Simulation summary

formula	symmetry	system	theory	remark	surface energy [J/m2]	lab value
PtPdGeSi	Pmc21	(010) surface, 12.2 Å film	MACE-MPA-0 (machine-learned potential)	-	1.44	-
(010) Mo2ZrN3 surface	#36	22.5 Å thick film	r²SCAN	-	1.88	-
(010) ordered TaW0.5Mo0.5 surface	#71	6.9 Å thick film	SevenNet-0 (machine-learned potential)	-	2.80	-
(110) cubic InP surface	#216	4.2 Å thick film	GGA-PBE	-	0.47	surface energy 0.86 J/m² ((110) face, fracture surface energy)
(100) CaSb2 surface	#63	9.1 Å thick film	GGA-PBE	doubtful: it includes the strain energy of another functional's geometry	0.63	-
Ru2Cu3Al5	C2/m	(110) surface, 4.0 Å film	MACE-MPA-0 (machine-learned potential)	-	1.71	-
rock-salt PbTe	Fm-3m	(110) surface, 11.6 Å film	PET-MAD-S 1.6 (machine-learned potential)	-	0.42	-
(010) ordered Ga0.2Al0.8As surface	#8	6.0 Å thick film	MACE-MPA-0 (machine-learned potential)	-	0.64	-
Pt2Bi3Sb	R-3	(0001) surface, 11.9 Å film	optB88-vdW	doubtful: it includes the strain energy of another functional's geometry	1.06	-
(110) AlCoRuTa surface	#99	6.6 Å thick film	MACE-MPA-0 (machine-learned potential)	-	1.98	-
(10-10) ordered W0.5Mo0.5C surface	#164	5.1 Å thick film	GGA-PBEsol	doubtful: it includes the strain energy of another functional's geometry	2.81	-
KHgSb	P63/mmc	(11-20) surface, 4.8 Å film	revPBE+D3(BJ)	doubtful: it includes the strain energy of another functional's geometry	0.54	-
(010) ordered Ta0.5Nb0.5P surface	#7	14.1 Å thick film	r²SCAN	-	2.32	-
(010) monoclinic Ga2S3 surface	-	12.6 Å thick film	LDA	-	0.62	-
(010) BaSeS surface	#9	9.6 Å thick film	PET-OMat-S (machine-learned potential)	-	0.48	-
TaNbO5	P21/m	(010) surface, 3.8 Å film	GGA-PBEsol	-	0.60	-
wurtzite InN	P63mc	(10-10) surface, 9.2 Å film	PET-OMat-S (machine-learned potential)	-	1.18	-
AgCu	R-3m	(11-20) surface, 9.6 Å film	PET-OMAD-S (machine-learned potential)	-	1.35	-
AgAuSn	I4mm	(100) surface, 9.2 Å film	PET-OMat-S (machine-learned potential)	-	0.60	-
(11-20) NbHfC2 surface	#166	8.0 Å thick film	rev-vdW-DF2	doubtful: it includes the strain energy of another functional's geometry	3.65	-
(11-20) GaIn2As2Sb surface	#156	8.8 Å thick film	GGA-PBE	-	0.33	-
(010) ordered NbAs0.5P0.5 surface	#44	3.4 Å thick film	GGA-PBE	doubtful: it includes the strain energy of another functional's geometry	1.84	-
(010) SnVNb2 surface	#40	11.0 Å thick film	PET-OMat-S (machine-learned potential)	-	1.92	-
MgTa2O6	P42/mnm	(001) surface, 18.4 Å film	r²SCAN	doubtful: it includes the strain energy of another functional's geometry	2.36	-